Simulation summary

## Ag4SO4 in I-42m
DFT (r2SCAN) results
interband ε2 (0.5 eV): 6.4
interband ε2 (0.75 eV): 1.1
interband ε2 (1 eV): 0.41
interband ε2 (1.25 eV): 0.20
interband ε2 (1.5 eV): 0.12
interband ε2 (2 eV): 0.06

## Ga2Pt4Y3 in C2/m, no. 12
DFT (r2SCAN) results
interband ε2 (0.5 eV): 75
interband ε2 (0.75 eV): 56
interband ε2 (1 eV): 40
interband ε2 (1.25 eV): 25
interband ε2 (1.5 eV): 16
interband ε2 (2 eV): 11

## DyNiZn in P-62m
DFT (r2SCAN) results
interband ε2 (0.5 eV): 109
interband ε2 (0.75 eV): 57
interband ε2 (1 eV): 36
interband ε2 (1.25 eV): 31
interband ε2 (1.5 eV): 20
interband ε2 (2 eV): 18

## Ga3Cu4MgSr2 in P-4m2, no. 115
DFT (r2SCAN) results
interband ε2 (0.5 eV): 94
interband ε2 (0.75 eV): 37
interband ε2 (1 eV): 31
interband ε2 (1.25 eV): 25
interband ε2 (1.5 eV): 22
interband ε2 (2 eV): 12

## Al6Ag in R-3m, no. 166
DFT (r2SCAN) results
interband ε2 (3 eV): 8.8
interband ε2 (5 eV): 1.9

## Cu6Y2La in P6/mmm, no. 191
DFT (r2SCAN) results
interband ε2 (3 eV): 9.5
interband ε2 (5 eV): 4.7

## SrCu9Si2 in I41/amd
DFT (r2SCAN) results
interband ε2 (0.5 eV): 121
interband ε2 (0.75 eV): 74
interband ε2 (1 eV): 45
interband ε2 (1.25 eV): 25
interband ε2 (1.5 eV): 16
interband ε2 (2 eV): 10

## GaIn2Au3 in Cmcm, no. 63
DFT (r2SCAN) results
interband ε2 (3 eV): 7.4
interband ε2 (5 eV): 3.7

## La3Ir2Sn7 in Cmmm
DFT (r2SCAN) results
interband ε2 (3 eV): 15
interband ε2 (5 eV): 9.7

## Pd3BaAsP in Cmcm, no. 63
DFT (r2SCAN) results
interband ε2 (0.5 eV): 26
interband ε2 (0.75 eV): 26
interband ε2 (1 eV): 17
interband ε2 (1.25 eV): 14
interband ε2 (1.5 eV): 12
interband ε2 (2 eV): 13

## AlCu7 in Fm-3m, no. 225
DFT (r2SCAN) results
interband ε2 (3 eV): 6.7
interband ε2 (5 eV): 6.0

## Y2CuZn7 in P-4m2
DFT (r2SCAN) results
interband ε2 (0.5 eV): 77
interband ε2 (0.75 eV): 47
interband ε2 (1 eV): 29
interband ε2 (1.25 eV): 18
interband ε2 (1.5 eV): 11
interband ε2 (2 eV): 6.2